Crystal  Symmetry  System  Theory  Remark  Electron band mass [mₑ]
ZnCd5MgTe7  R3m  +1% strain applied along the [11-20] axis  r2SCAN  -  0.11
MgGeS3  C2/c  -  r2SCAN  -  0.39
C2Cl3N  P21/c  pressurized to 1.5 GPa  rVV10  -  1.41
In2YbO4  C2/m  under +1.5% shear between [0001] and [1-100]  r2SCAN  -  0.26
KCNS  Pbcm  +2% uniaxial strain along [100]  SCAN  doubtful  0.86
HfAc2N2Se2  I4/mmm  -  r2SCAN  doubtful  0.40
Al2ScInN4  I-4m2  same cell size and shape as YScAl2N4  HSE06  -  0.21
Al5P3As2  C2  on the lattice of Ga5P3As2  PBEsol  doubtful  0.31